Simulation summary

We ran optB88-vdW//rev-vdW-DF2 on the reaction cyclo[C(CH2CH3)CH2CH2CHCHCH]* → cyclo[C(CH2CH3)CH2CHCHCHCH]* + H* on Mo(110) (remark: the same calculation in rev-vdW-DF2 missed its lab check) and found that its reaction barrier measured from the adsorbed reactant is 0.20 eV and its ETS relative to the gas-phase reactant is -2.31 eV.
We ran r2SCAN+rVV10//rev-vdW-DF2 on *SiHF2 → *SiF2 + *H over Ru(0001) (remark: the same calculation in rev-vdW-DF2 missed its lab check) and found that its reaction barrier measured from the adsorbed reactant is 0.03 eV.
When the reaction Al(CH3CH(CH2)CH3)2(N(CH3)2)* → Al(CH3CH(CH2)CH3)(N(CH3)2)* + CH3CH(CH2)CH3* on Al-terminated Al3Ta(110) is calculated with RPBE//rev-vdW-DF2 (remark: the saddle is mainly another motion than the bond's breaking; the top lies below the separated reactants or products), the reaction barrier measured from the adsorbed reactant is -0.08 eV and the ETS relative to the gas-phase reactant is -0.27 eV.
We ran r2SCAN+rVV10//rev-vdW-DF2 on the reaction CH3C(C)(CH2)NH2* → CH3C(C)CH2* + NH2* on Mo/N-terminated β-Mo2N(001) (remark: the same calculation in rev-vdW-DF2 missed its lab check) and found that its reaction barrier measured from the adsorbed reactant is 1.08 eV.
When ring opening of adsorbed cyclo[C(C)CCHCHCH] to CCHCHCHCC* on Ir(111) is calculated with rev-vdW-DF2 (remark: this method missed its lab check), the reaction barrier measured from the adsorbed reactant is 0.95 eV.
When *CHC(O)CH2O → *CH2C(CH)O + *O over Cu(111) is calculated with r2SCAN+rVV10//rev-vdW-DF2 (remark: the same calculation in rev-vdW-DF2 missed its lab check), the reaction barrier measured from the adsorbed reactant is 1.15 eV.
We ran rev-vdW-DF2 on *CHCHCHCHCHCO → *CCHCHCHCHCO + *H over Rh(111) (remark: this method missed its lab check) and found that its reaction barrier measured from the adsorbed reactant is 0.34 eV.
We ran rev-vdW-DF2 on the reaction AlCpCl* → Al(Cp)* + Cl* on Al/Co-terminated CoAl(110) (remark: this method missed its lab check) and found that its reaction barrier measured from the adsorbed reactant is 0.84 eV.
We ran RPBE//rev-vdW-DF2 on the reaction Si(CH3)2(N(CH3)2)* → N(CH3)2* + Si(CH3)2* on W(110) and found that its reaction barrier measured from the adsorbed reactant is 0.62 eV.
When the reaction CH3CHCH2* → CH3CCH2* + H* on N/Ti-terminated TiN(100) is calculated with rev-vdW-DF2 (remark: this method missed its lab check), the reaction barrier measured from the adsorbed reactant is 1.47 eV and the ETS relative to the gas-phase reactant is 0.94 eV.
When the reaction PO* → O* + P* on Si-terminated C54-TiSi2(111) is calculated with r2SCAN+rVV10//rev-vdW-DF2 (remark: the same calculation in rev-vdW-DF2 missed its lab check), the reaction barrier measured from the adsorbed reactant is 0.20 eV.
When the reaction C2H2* → 2 CH* on Si-terminated hexagonal MoSi2(10-11) is calculated with rev-vdW-DF2 (remark: this method missed its lab check; a much lower path may exist), the reaction barrier measured from the adsorbed reactant is 1.60 eV and the ETS relative to the gas-phase reactant is -1.14 eV.
When SiH2Cl* → SiH2* + Cl* on Co/Si-terminated CoSi2(110) is calculated with r2SCAN+rVV10//rev-vdW-DF2 (remark: the same calculation in rev-vdW-DF2 missed its lab check), the reaction barrier measured from the adsorbed reactant is 0.58 eV.
When *NH2N → *NHN + *H over Ni(111) is calculated with r2SCAN+rVV10//rev-vdW-DF2 (remark: the same calculation in rev-vdW-DF2 missed its lab check), the reaction barrier measured from the adsorbed reactant is 1.11 eV.
When the reaction Al(Me-amd)(CH3)2* → Al(Me-amd)(CH3)* + CH3* on Al-terminated RuAl(100) (Me-amd: N,N'-dimethylacetamidinate) is calculated with rev-vdW-DF2 (remark: this method missed its lab check), the reaction barrier measured from the adsorbed reactant is 0.95 eV and the ETS relative to the gas-phase reactant is -0.92 eV.
When the decomposition of adsorbed SiH2N(C(CH3)(NCH3))(CH3) to adsorbed SiHN(C(CH3)(NCH3))(CH3) and adsorbed H over the Ni/Si-terminated (111) surface of NiSi is calculated with optB88-vdW//rev-vdW-DF2 (remark: the same calculation in rev-vdW-DF2 missed its lab check; the barrier may be too low, as DFT didn't follow the whole path), the reaction barrier measured from the adsorbed reactant is 0.81 eV.